Simulation summary

r2SCAN meta-GGA gives the (010) HfCoNiSi2 surface in C2/m (5.5 Å slab) a work function of 4.67 eV.
GGA-PBEsol gives the (110) β-LiPb surface (17.6 Å slab) a work function of 3.70 eV.
DFT-LDA predicts that the (11-20) surface of ZrWC2 in P-6m2 (9.3 Å film) has a work function of 3.58 eV.
GGA-PBEsol gives the (100) ZrTiSi2 surface in P2_1/m (15.4 Å slab) a work function of 3.60 eV.
GGA-PBE gives the (010) TaNbP2 surface in Imm2 (5.0 Å slab) a work function of 4.60 eV.
GGA-PBE predicts that the (10-10) NbSiC2 surface in P6_3mc (8.2 Å slab) has a work function of 3.52 eV.
GGA-PBE predicts that the (001) MnP-type platinum monogermanide surface (9.1 Å slab) has a work function of 4.68 eV.
r2SCAN meta-GGA predicts that the (001) surface of TaW2 in Fmmm (6.8 Å film) has a work function of 4.96 eV.
GGA-PBE gives the (100) Hf2Mo2CN surface in Cmmm (3.5 Å slab) a work function of 3.93 eV.
GGA-PBEsol predicts that the (11-20) NiCu surface in P-6m2 (3.7 Å slab) has a work function of 4.63 eV.
GGA-PBE gives a (11-20) thin film of manganese antimonide (roughly 8 Å in thickness, outermost Mn sites occupied by Ni) a work function of 4.73 eV.
PW91 gives the (110) CsCl-type AgCd surface (11.7 Å slab) a work function of 4.30 eV.
r²SCAN+rVV10 gives the (10-10) surface of nickeline (NiAs) in P63/mmc (15.6 Å film) a work function of 5.07 eV.
GGA-PBEsol predicts that the (11-20) HfZrC2 surface in P-6m2 (8.3 Å slab) has a work function of 3.58 eV.
r2SCAN meta-GGA predicts that a 2D form of HfZrTa2Se8 has a work function of 4.93 eV.
GGA-PBEsol gives the (001) AgCu surface in C2/m (12.9 Å slab) a work function of 4.48 eV.
DFT-LDA predicts that the (0001) alpha-titanium surface (6.9 Å slab) has a work function of 4.72 eV. In experiments on it, the work function is 4.45 eV (hcp, (0001) face).
GGA-PBEsol predicts that the (100) TaMo surface in Cmmm (9.6 Å slab) has a work function of 3.98 eV.
rev-vdW-DF2 gives a (110) thin film of rhodium metal (roughly 8 Å in thickness, outermost Rh sites occupied by Fe) a work function of 4.38 eV.
PBE+rVV10L predicts that a 2D form of Ti3SnS8 in P-3m1 (1 layer thick) has a work function of 6.05 eV.
GGA-PBEsol gives the (100) CoNiSi4 surface in Pmmn (5.6 Å slab) a work function of 4.97 eV.
GGA-PBEsol predicts that the (001) MgPb surface in Pmma (5.3 Å slab) has a work function of 4.05 eV.
DFT-LDA predicts that the (11-20) BaSn5 surface in P6/mmm (5.3 Å slab) (remark: doubtful) has a work function of 3.67 eV.
DFT-LDA predicts that the (010) zirconium diphosphide surface in Pnma (5.2 Å slab) has a work function of 4.47 eV.